DFT results

r²SCAN predicts that Cd<sub>2</sub>PbSTe<sub>2</sub> (#44) (+0.5% (001) biaxial strain) has an energy relative to the unstrained cell of 0.123 meV/atom and a mean in-plane stress, positive in tension of 0.137 GPa.

PET-OMat-S (machine-learned potential) predicts that chalcopyrite P<sub>2</sub>SiZn (-0.8% (110) biaxial strain) has an energy relative to the unstrained cell of 1.380 meV/atom and a mean in-plane stress, positive in tension of -1.475 GPa.

GFN1-xTB (tight binding) gives NbW8 (I4/mmm) (+3% biaxial strain in the (001) plane, other dimensions held) an energy relative to the unstrained cell of 55.93 meV/atom and a mean in-plane stress, positive in tension of 16.08 GPa.

r²SCAN predicts that HgIn<sub>4</sub>Sb<sub>4</sub>Se (#160) (+1.6% uniaxial deformation along [11-20], cell otherwise fixed) has an energy relative to the unstrained cell of 1.920 meV/atom and a uniaxial stress, positive in tension of 1.146 GPa.